Computed values

When the reaction Si-H* + VOCl3 → Si-VOCl2* + HCl (ligand exchange on a hydrogen-ended surface) on Si(100)-(2×1), with one H on each dimer atom (1.18 nm² cell) is calculated with HSE06-D3(BJ)//r2SCAN+rVV10 (remark: not checked against measurements; includes a rearrangement after desorption), the energy of desorption of the gaseous product is -0.23 eV.

We ran HSE06-D3(BJ)//r2SCAN+rVV10 on the reaction O-GaMe2* + AcOH → O-GaMe(OAc)* + CH4 (co-reactant's ligand exchange; following O-H* + GaMe3 → O-GaMe2* + CH4; the grafted Ga is bonded to one O and one OH of the surface) on SiO2(101) (α-cristobalite, 4.9 single silanols/nm²) (1.63 nm² cell) (remark: not checked against measurements; includes a rearrangement after desorption) and found that its volatile by-product desorption energy is -0.18 eV.

When the etch step *AlF2 + *O + HF(g) + HF(g) → *AlF2-F + *O-H + HF(g) (HF splitting its H-F bond over AlF2 and O, with a second HF as the proton's relay) on fluorinated (0001) surface of α-Al2O3, with terminal and bridging F at 5.1 and 5.1 nm⁻² respectively (1.37 nm² cell) is calculated with HSE06-D3(BJ)//r2SCAN+rVV10 (remark: not checked against measurements; a better way to the gas may need less; other bonds change too; the product isn't quite the equation's), the desorption energy E_des of the volatile product is 0.54 eV.